First-principles data

| compound | symmetry | case | method | remark | mean Fermi velocity [10⁵ m/s] |
|---|---|---|---|---|---|
| NiAs-type ScTe | P63/mmc | +2.25% shear strain between [1-100] and [11-20] | MS0 | doubtful | 3.255 |